First-principles data

Crystal, Symmetry, System, Method, Remark, Result, measured
tetragonal Rh3Cu2Ag2, I4/mmm, -, PET-OMat-S (machine-learned potential), -, volume per atom 14.5 Å³ per atom, -
Ni2Ge, P63/mmc, -, rMS-RPBEl, -, electronic DOS in a window of about ±0.2 eV centered on the Fermi energy 0.607 states/eV per atom, -
WTi2Mo2C5, R3m, -3.6% biaxial strain in the (0001) plane, DFT (r2SCAN), -, electronic DOS in a window of about ±0.2 eV centered on the Fermi energy 0.410 states/eV per atom; E(ε) − E(0) 49.83 meV/atom; mean in-plane normal stress in the tension-positive convention -22.55 GPa, -
monoclinic MgBeZn4S6, Cm, under uniaxial strain of -2% in the [100] direction, PET-OMat-S (machine-learned potential), -, volume per atom 19.4 Å³ per atom, -
SiC, P3m1, +2% biaxial strain in the (11-20) plane, evGW0@r²SCAN, -, calculated minimum direct band gap 3.899 eV, "unstrained SiC (cubic, F-43m): smallest direct gap 6.0 eV (300 K)"
In7NP3As3, R3m, -, DFT-PBEsol, -, volume per atom 25.1 Å³ per atom, -
monoclinic Ti4PdPtNi2Si4, Pm, in the unit cell of Hf4PdPtNi2Si4, TPSS, -, hole effective mass (harmonic mean over directions) 1.165 m₀, -
hexagonal Zr6SiAs2, P-62m, -, PET-OMAD-S (machine-learned potential), -, volume per atom 19.3 Å³ per atom, -
triclinic C16H48Ge4In2P2, P-1, -, evGW0@r²SCAN, -, calculated minimum direct band gap 6.103 eV, -
rhombohedral La2Rh3Al, R-3m, -, DFT-PBEsol, -, a 5.722 Å; unit-cell parameter c 11.78 Å; density 9.150 g/cc; mean NN distance 2.670 Å, -
Nb2Sn3S2Se8, P3m1, -, rev-vdW-DF2, -, formation energy per atom -0.53 eV atom⁻¹, -
monoclinic C8H10Se4, P21, -, r²SCAN-L, doubtful: it includes the strain energy of another functional's geometry, formation energy per atom 0.00 eV atom⁻¹, -
Li2Ba2AsBi, Amm2, -, TPSS, doubtful: it includes the strain energy of another functional's geometry, energy relative to the ordered P-6m2 structure -1.004 meV/atom, -
tetragonal EuSrTi2O6, I-42m, "biaxially strained by +1.5% in the (001) plane, cell otherwise fixed", DFT-PBEsol, -, mean NN distance 2.091 Å; minimum distance from Eu to its nearest neighbors 2.542 Å; longest center-to-vertex distance in the Eu coordination polyhedron 3.011 Å, -
antiperovskite Sr3GeO, Pnma, "(001) biaxial strain, ε = +0.75%", DFT (r2SCAN), -, longest center-to-vertex distance in the O coordination polyhedron 2.587 Å; strain along the (001) plane normal -0.474 %, -
monoclinic La3Ru2Sn3, C2/m, -, PET-OMat-S (machine-learned potential), -, VRH shear modulus G 33.56 GPa; VRH-averaged elastic modulus E 86.15 GPa; Poisson's ratio ν_H in the Hill approximation 0.284; aggregate compressional wave velocity V_P 3.802 km s⁻¹; v_t (polycrystal) 2.090 km s⁻¹; Debye temperature from elastic constants 233.1 K, -
tetragonal MgMnCoPt, P-42m, "(100) biaxial strain, ε = +2%", DFT (r2SCAN), -, calculated band gap 0.00 eV, -
Mg4Pd3In, P4/mmm, -, PET-MAD-S 1.6 (machine-learned potential), -, lowest zone-centre optic mode frequency (negative when imaginary) 69.23 cm^-1, -
orthorhombic CdZnTe2, Amm2, -, hybrid DFT (HSE06), -, calculated band gap 0.00 eV, -
LaAgC, P4/nmm, -, hybrid DFT (HSE06), doubtful: it includes the strain energy of another functional's geometry, formation energy per atom 0.52 eV atom⁻¹, -
orthorhombic VMnCoNi, Pmmm, -, DFT (LDA), -, net spin moment 0.27 μ_B/atom, -
La6TiNbBi10, P-31m, -, DFT (r2SCAN), -, formation energy per atom -0.89 eV atom⁻¹, -
orthorhombic Fe5CoMn6, Immm, -, DFT-PBEsol, doubtful, formation energy per atom -0.02 eV atom⁻¹, -
rhombohedral CS2, R-3c, under 1 GPa, DFT (LDA), -, volume per atom 20.8 Å³ per atom, -
monoclinic Fe2Co3Pt4, C2/m, -, EAM (force field), -, VRH shear modulus G 55.64 GPa; VRH-averaged elastic modulus E 153.7 GPa; Poisson's ratio ν_H in the Hill approximation 0.381; aggregate compressional wave velocity V_P 4.306 km s⁻¹; v_t (polycrystal) 1.886 km s⁻¹; Debye temperature from elastic constants 272.4 K, -
monoclinic NbMnSe5, P21/m, -, rVV10, not the ground state, net spin moment 0.51 μ_B/atom, -
orthorhombic Sr2Cu2SiGe3, Amm2, -, DFT-PBEsol, -, formation energy per atom -0.45 eV atom⁻¹, -
UH2O4, Cmce, +2% biaxial strain in the (100) plane, DFT-PBEsol, -, calculated band gap 1.88 eV, -
TiCo6Ge5, Cmmm, -, DFT-PBEsol, -, formation energy per atom -0.25 eV atom⁻¹, -
monoclinic InGaAl4N2As4, C2/m, -, PET-OMat-S (machine-learned potential), -, lowest zone-centre optic mode frequency (negative when imaginary) -77.45 cm^-1, -
monoclinic GaBNP, C2/m, -, hybrid DFT (HSE06), -, calculated minimum direct band gap 2.770 eV; hole effective mass (harmonic mean over directions) 0.494 m₀, -
trigonal NbWSi2C4, P3m1, -, WC, -, calculated band gap 0.00 eV, -